r²SCAN predicts that an In atom (bonded to 6 O; 3.50 Å from the defect) at interstitial H (charge -1; as H on metal; nearest metals Ga at 1.6 Å, In at 2.5 Å, Ga at 2.7 Å, Ga at 2.8 Å and In at 3.5 Å) in amorphous In-Ga-O with In:Ga = 1:2 (remark: such values missed their lab check, which had only other elements; a learned potential made the glass; usually not the lowest form at this charge; includes a lasting rearrangement of the glass) has a ¹¹⁵In quadrupolar coupling constant C_Q of -133 MHz and an EFG tensor asymmetry of 0.78.
HSE06 on r2SCAN geometries predicts that an In atom (bonded to 6 O; 3.86 Å from the defect) at an O vacancy holding one H (charge -1; as H on metal; the missing O was bonded to 2 In and 2 Ga; nearest metals In at 1.9 Å, Ga at 1.9 Å, Ga at 2.1 Å, In at 2.6 Å and Ga at 3.5 Å) in amorphous In-Ga oxide (In:Ga = 2:1) (remark: such values missed their lab check, which had only other elements; a learned potential made the glass; metals trap two of the electrons, and in HSE06 such forms are almost never as stable as charge +1) has a ¹¹⁵In quadrupolar coupling constant C_Q of 176 MHz.
r²SCAN gives an In atom (bonded to 6 O; to 5 O without the defect; 3.08 Å from the defect) at interstitial H (charge -1; as a hydroxyl; nearest metals Zn at 2.2 Å, Zn at 2.4 Å, Zn at 2.5 Å, In at 3.0 Å and In at 3.1 Å) in amorphous multicomponent oxide with In, Ga and Zn cations in a mole ratio of 3:2:1 (remark: such values missed their lab check, which had only other elements; a learned potential made the glass; the structure isn't a minimum in HSE06; it may ionize in a larger cell; metals trap two of the electrons, and in HSE06 such forms are almost never as stable as charge +1; the sign means little, as η is near 1) a ¹¹⁵In quadrupolar coupling constant C_Q of 141 MHz and an EFG tensor asymmetry of 0.92.
HSE06 on r2SCAN geometries predicts that an In atom (bonded to 6 O; to 5 O without the defect; 2.68 Å from the defect) at interstitial H (charge -1; as a hydroxyl; nearest metals In at 2.4 Å, Zn at 2.5 Å, In at 2.7 Å, In at 2.9 Å and In at 2.9 Å) in amorphous In-Zn-O with In:Zn = 5:1 (remark: such values missed their lab check, which had only other elements; a learned potential made the glass; it may ionize in a larger cell; metals trap two of the electrons, and in HSE06 such forms are almost never as stable as charge +1; the sign means little, as η is near 1) has a ¹¹⁵In quadrupolar coupling constant C_Q of 187 MHz.